Computed values

[r2SCAN and r2SCAN+rVV10] AgMg2AlTe4 (I-42m) (remark: signs depend on the cell's orientation): electronic part of the linear electro-optic coefficient r63 = 2.02 pm/V, electronic part of the linear electro-optic coefficient r41 = 2.10 pm/V
[DFT (r2SCAN)] K3Nb(O2)4 (I-42m) (remark: signs depend on the cell's orientation): electronic part of the linear electro-optic coefficient r63 = 0.34 pm/V, electronic part of the linear electro-optic coefficient r41 = 0.34 pm/V
[DFT (r2SCAN)] BeGeAsP (Cc, monoclinic) (remark: signs depend on the cell's orientation): electronic part of the linear electro-optic coefficient r23 = -1.44 pm/V, electronic part of the linear electro-optic coefficient r13 = 1.45 pm/V, electronic part of the linear electro-optic coefficient r42 = -1.45 pm/V, electronic part of the linear electro-optic coefficient r51 = 1.45 pm/V, electronic part of the linear electro-optic coefficient r11 = -0.66 pm/V, electronic part of the linear electro-optic coefficient r62 = 0.06 pm/V
[r2SCAN and r2SCAN+rVV10] BaAg2SnTeS3 (P1) (remark: signs depend on the cell's orientation): electronic part of the linear electro-optic coefficient r53 = -0.77 pm/V, electronic part of the linear electro-optic coefficient r43 = -1.41 pm/V, electronic part of the linear electro-optic coefficient r13 = 0.81 pm/V, electronic part of the linear electro-optic coefficient r23 = -1.60 pm/V, electronic part of the linear electro-optic coefficient r33 = 0.51 pm/V, electronic part of the linear electro-optic coefficient r62 = -1.01 pm/V
[DFT (r2SCAN)] molybdenum(VI) oxide (Pna2₁, orthorhombic) (remark: signs depend on the cell's orientation): electronic part of the linear electro-optic coefficient r33 = 1.04 pm/V, electronic part of the linear electro-optic coefficient r13 = -0.13 pm/V, electronic part of the linear electro-optic coefficient r23 = -0.34 pm/V, electronic part of the linear electro-optic coefficient r42 = -0.25 pm/V, electronic part of the linear electro-optic coefficient r51 = -0.08 pm/V
[DFT (r2SCAN)] Ga₄GeS₇ (Pc, monoclinic) (remark: signs depend on the cell's orientation): electronic part of the linear electro-optic coefficient r33 = -0.87 pm/V, electronic part of the linear electro-optic coefficient r51 = 0.68 pm/V, electronic part of the linear electro-optic coefficient r42 = 0.57 pm/V, electronic part of the linear electro-optic coefficient r13 = 0.70 pm/V, electronic part of the linear electro-optic coefficient r31 = -0.06 pm/V, electronic part of the linear electro-optic coefficient r23 = 0.64 pm/V
[r2SCAN and r2SCAN+rVV10] Mg₂Cd₂TeSe₃ (C2, monoclinic) (remark: signs depend on the cell's orientation): electronic part of the linear electro-optic coefficient r61 = -1.80 pm/V, electronic part of the linear electro-optic coefficient r43 = 1.85 pm/V, electronic part of the linear electro-optic coefficient r32 = 1.85 pm/V, electronic part of the linear electro-optic coefficient r12 = -1.80 pm/V, electronic part of the linear electro-optic coefficient r41 = 1.16 pm/V, electronic part of the linear electro-optic coefficient r52 = 1.16 pm/V
[DFT (r2SCAN)] VIrGe (F-43m) (remark: signs depend on the cell's orientation): electronic part of the linear electro-optic coefficient r41 = -0.71 pm/V
[DFT (r2SCAN)] sodium platinum selenide Na₂PtSe₂ (Cmc2₁, orthorhombic) (remark: signs depend on the cell's orientation): electronic part of the linear electro-optic coefficient r51 = -3.02 pm/V, electronic part of the linear electro-optic coefficient r33 = -1.80 pm/V, electronic part of the linear electro-optic coefficient r13 = -1.79 pm/V, electronic part of the linear electro-optic coefficient r23 = 0.20 pm/V, electronic part of the linear electro-optic coefficient r42 = 0.17 pm/V
[DFT (r2SCAN)] Ca₄GeS₅ (I4, tetragonal) (remark: signs depend on the cell's orientation): electronic part of the linear electro-optic coefficient r33 = -2.56 pm/V, electronic part of the linear electro-optic coefficient r51 = -0.64 pm/V, electronic part of the linear electro-optic coefficient r41 = 0.00 pm/V, electronic part of the linear electro-optic coefficient r13 = -0.63 pm/V
[DFT (r2SCAN)] SrScPO (Pmc21) (remark: signs depend on the cell's orientation): electronic part of the linear electro-optic coefficient r33 = 4.18 pm/V, electronic part of the linear electro-optic coefficient r42 = 0.81 pm/V, electronic part of the linear electro-optic coefficient r23 = 0.85 pm/V, electronic part of the linear electro-optic coefficient r13 = -0.01 pm/V, electronic part of the linear electro-optic coefficient r51 = -0.01 pm/V
[DFT (r2SCAN)] Li₇SbO₆ (R3, rhombohedral) (remark: signs depend on the cell's orientation): electronic part of the linear electro-optic coefficient r13 = -0.06 pm/V, electronic part of the linear electro-optic coefficient r33 = -0.26 pm/V, electronic part of the linear electro-optic coefficient r11 = -0.06 pm/V, electronic part of the linear electro-optic coefficient r41 = 0.00 pm/V, electronic part of the linear electro-optic coefficient r22 = 0.17 pm/V, electronic part of the linear electro-optic coefficient r51 = -0.06 pm/V
[DFT (r2SCAN)] paralstonite barium calcium carbonate (remark: signs depend on the cell's orientation): electronic part of the linear electro-optic coefficient r11 = 0.29 pm/V, electronic part of the linear electro-optic coefficient r41 = 0.00 pm/V
[r2SCAN and r2SCAN+rVV10] Se3S2 (Cc) (remark: signs depend on the cell's orientation): electronic part of the linear electro-optic coefficient r11 = -3.89 pm/V, electronic part of the linear electro-optic coefficient r62 = -0.86 pm/V, electronic part of the linear electro-optic coefficient r21 = -1.32 pm/V, electronic part of the linear electro-optic coefficient r31 = 1.30 pm/V, electronic part of the linear electro-optic coefficient r13 = -1.07 pm/V, electronic part of the linear electro-optic coefficient r53 = 1.23 pm/V
[DFT (r2SCAN)] SrScSi₄N₇ (P6₃mc, hexagonal) (remark: signs depend on the cell's orientation): electronic part of the linear electro-optic coefficient r33 = 0.69 pm/V, electronic part of the linear electro-optic coefficient r13 = -0.38 pm/V, electronic part of the linear electro-optic coefficient r51 = -0.38 pm/V
[DFT (r2SCAN)] Ag₂CdGeS₄ (I4̄2m, tetragonal) (remark: signs depend on the cell's orientation): electronic part of the linear electro-optic coefficient r41 = 1.36 pm/V, electronic part of the linear electro-optic coefficient r63 = 1.44 pm/V
[DFT (r2SCAN)] gallium vanadate (Pnc2, orthorhombic) (remark: signs depend on the cell's orientation): electronic part of the linear electro-optic coefficient r42 = 1.94 pm/V, electronic part of the linear electro-optic coefficient r33 = 3.22 pm/V, electronic part of the linear electro-optic coefficient r51 = 1.34 pm/V, electronic part of the linear electro-optic coefficient r23 = 1.54 pm/V, electronic part of the linear electro-optic coefficient r13 = 1.15 pm/V
[DFT (r2SCAN)] yttrium magnesium aluminum sulfide Y₃MgAlS₇ (P6₃, hexagonal) (remark: signs depend on the cell's orientation): electronic part of the linear electro-optic coefficient r33 = 1.12 pm/V, electronic part of the linear electro-optic coefficient r13 = -0.05 pm/V, electronic part of the linear electro-optic coefficient r51 = -0.05 pm/V, electronic part of the linear electro-optic coefficient r41 = 0.00 pm/V
[r2SCAN and r2SCAN+rVV10] hexagonal cadmium telluride (remark: signs depend on the cell's orientation): electronic part of the linear electro-optic coefficient r33 = -5.24 pm/V, electronic part of the linear electro-optic coefficient r13 = 2.21 pm/V, electronic part of the linear electro-optic coefficient r51 = 2.17 pm/V
[r2SCAN and r2SCAN+rVV10] InAlP₂S₈ (P222, orthorhombic) (remark: signs depend on the cell's orientation): electronic part of the linear electro-optic coefficient r41 = -0.75 pm/V, electronic part of the linear electro-optic coefficient r52 = -0.78 pm/V, electronic part of the linear electro-optic coefficient r63 = -0.69 pm/V
[DFT (r2SCAN)] silver titanium fluoride Ag₃TiF₇ (R3m, rhombohedral) (remark: signs depend on the cell's orientation): electronic part of the linear electro-optic coefficient r51 = 0.21 pm/V, electronic part of the linear electro-optic coefficient r22 = 0.19 pm/V, electronic part of the linear electro-optic coefficient r33 = 0.96 pm/V, electronic part of the linear electro-optic coefficient r13 = 0.21 pm/V
[r2SCAN and r2SCAN+rVV10] BaLa2Se4 (I-42d) (remark: signs depend on the cell's orientation): electronic part of the linear electro-optic coefficient r41 = -0.54 pm/V, electronic part of the linear electro-optic coefficient r63 = -0.52 pm/V
[DFT (r2SCAN)] barium calcium titanium nitride BaCaTi₂N₄ (P4mm, tetragonal) (remark: signs depend on the cell's orientation): electronic part of the linear electro-optic coefficient r51 = -0.94 pm/V, electronic part of the linear electro-optic coefficient r13 = -0.82 pm/V, electronic part of the linear electro-optic coefficient r33 = -1.85 pm/V
[r2SCAN and r2SCAN+rVV10] strontium selenide SrSe₃ (P4̄2₁m, tetragonal) (remark: signs depend on the cell's orientation): electronic part of the linear electro-optic coefficient r63 = 0.51 pm/V, electronic part of the linear electro-optic coefficient r41 = 0.52 pm/V
[r2SCAN and r2SCAN+rVV10] Ta3SBr7 (Cm) (remark: signs depend on the cell's orientation): electronic part of the linear electro-optic coefficient r33 = -13.3 pm/V, electronic part of the linear electro-optic coefficient r51 = 1.76 pm/V, electronic part of the linear electro-optic coefficient r13 = 1.18 pm/V, electronic part of the linear electro-optic coefficient r31 = 1.24 pm/V, electronic part of the linear electro-optic coefficient r11 = 1.00 pm/V, electronic part of the linear electro-optic coefficient r42 = -0.06 pm/V
[r2SCAN and r2SCAN+rVV10] BaCuAsS4 (I-4) (remark: signs depend on the cell's orientation): electronic part of the linear electro-optic coefficient r51 = 10.6 pm/V, electronic part of the linear electro-optic coefficient r41 = 5.29 pm/V, electronic part of the linear electro-optic coefficient r13 = 9.13 pm/V, electronic part of the linear electro-optic coefficient r63 = 4.56 pm/V
[r2SCAN and r2SCAN+rVV10] C5H11KO8S (P21) (remark: signs depend on the cell's orientation): electronic part of the linear electro-optic coefficient r32 = -0.02 pm/V, electronic part of the linear electro-optic coefficient r12 = 0.23 pm/V, electronic part of the linear electro-optic coefficient r63 = -0.05 pm/V, electronic part of the linear electro-optic coefficient r41 = -0.05 pm/V, electronic part of the linear electro-optic coefficient r22 = -0.10 pm/V, electronic part of the linear electro-optic coefficient r61 = 0.24 pm/V
[DFT (r2SCAN)] HgZnS2 (Pmn21) (remark: signs depend on the cell's orientation): electronic part of the linear electro-optic coefficient r51 = -2.98 pm/V, electronic part of the linear electro-optic coefficient r13 = -3.00 pm/V, electronic part of the linear electro-optic coefficient r23 = 3.37 pm/V, electronic part of the linear electro-optic coefficient r42 = 3.56 pm/V, electronic part of the linear electro-optic coefficient r33 = 0.68 pm/V
[DFT (r2SCAN)] PZT 20/80 (Cmm2, orthorhombic) (remark: signs depend on the cell's orientation): electronic part of the linear electro-optic coefficient r51 = 1.89 pm/V, electronic part of the linear electro-optic coefficient r42 = 1.86 pm/V, electronic part of the linear electro-optic coefficient r13 = 1.78 pm/V, electronic part of the linear electro-optic coefficient r23 = 1.76 pm/V, electronic part of the linear electro-optic coefficient r33 = -0.18 pm/V
[DFT (r2SCAN)] Dion–Jacobson CsBiNb₂O₇ (remark: signs depend on the cell's orientation): electronic part of the linear electro-optic coefficient r33 = 1.58 pm/V, electronic part of the linear electro-optic coefficient r42 = 0.29 pm/V, electronic part of the linear electro-optic coefficient r23 = 0.28 pm/V, electronic part of the linear electro-optic coefficient r51 = -0.02 pm/V, electronic part of the linear electro-optic coefficient r13 = -0.02 pm/V
[DFT (r2SCAN)] AgCuCdSiS₄ (I4̄, tetragonal) (remark: signs depend on the cell's orientation): electronic part of the linear electro-optic coefficient r41 = -0.47 pm/V, electronic part of the linear electro-optic coefficient r63 = -0.47 pm/V, electronic part of the linear electro-optic coefficient r13 = -0.71 pm/V, electronic part of the linear electro-optic coefficient r51 = -0.72 pm/V
[DFT (r2SCAN)] calcium tungsten oxide Ca₂WO₅ (C2, monoclinic) (remark: signs depend on the cell's orientation): electronic part of the linear electro-optic coefficient r22 = -0.81 pm/V, electronic part of the linear electro-optic coefficient r61 = 0.51 pm/V, electronic part of the linear electro-optic coefficient r32 = 0.48 pm/V, electronic part of the linear electro-optic coefficient r43 = 0.51 pm/V, electronic part of the linear electro-optic coefficient r12 = 0.47 pm/V, electronic part of the linear electro-optic coefficient r52 = -0.05 pm/V